| formula | space group | case | theory | remark | calculated gap between filled and empty levels [eV] |
|---|---|---|---|---|---|
| HfSi₃O₈ | C2/m, No. 12 | substitutional N on the O site (site 1 of 3), 12.5% N-doped | rSCAN | - | 1.909 |
| BiSb3Se2Te4 | P1 | neutral Te vacancy (next to 1 Bi and 5 Sb), 30-atom cell | PBE+D3(BJ) | - | 0.121 |
| altaite (PbTe) | - | substitutional Sb on the Pb site, 25% Sb-doped | DFT-HSE06 | - | 0.000 |
| Hg₄SeTe₃ | R3m, No. 160 | neutral Te vacancy defect (site 3 of 3), periodic cell with 32 atoms | DFT-PBE | - | 0.000 |
| HfZr2Se6 | P-3m1 | neutral Hf vacancy, 36-atom cell | DFT (LDA) | - | 0.000 |
| In3GaN4 | Cm | under +1.2% of biaxial strain in the (001) plane ({10-11} on the underlying hexagonal axes) | DFT-PBE | - | 0.000 |
| Al₂GaPAs₂ | P3m1, No. 156 | neutral As-on-Ga antisite defect, periodic cell with 24 atoms | DFT-PBE | - | 0.131 |
| Ga₂InAs₂Sb | Cm, No. 8 | substitutional Si on the Ga site, 1 in every 10, with -1% equibiaxial strain parallel to (001) in the ordered crystal's frame | DFT-r2SCAN | - | 0.000 |
| laitakarite (Bi4Se3) | R-3m | - | HSE03 | doubtful: the step to a band edge, which was taken from another method's bands, may not hold here | 0.141 |
| MoWS₃Te | P3m1, No. 156 | substitutional Br on the S site (site 1 of 3), 1 out of 12 | DFT (LDA) | - | 0.000 |
| Ga₂NP | P3m1, No. 156 | - | PBE+D3(BJ) | - | 0.000 |
| Mo2SSe3 | Imm2 | neutral Mo vacancy (next to 4 S and 2 Se), 24-atom cell | rev-vdW-DF2 | doubtful: the moment doesn't fit the electron count, so bands are partly filled on this k-mesh | 0.000 |
| In₂AsP | P-4m2, No. 115 | neutral Cu in an interstitial position, periodic cell with 32 atoms | DFT-PBEsol | - | 0.000 |
| ZrCdSb₂ | P3m1, No. 156 | substitutional Cu on the Cd site, 25% Cu-doped | DFT-r2SCAN | - | 0.000 |
| zinc-blende InSb | F-43m, No. 216 | substitutional Fe on the In site, 1 out of 16 | DFT-PBEsol | - | 0.000 |
| NbTaP₂ | Pc, No. 7 | neutral Ta-on-Nb antisite defect, periodic cell with 32 atoms | DFT-HSE06 | - | 0.059 |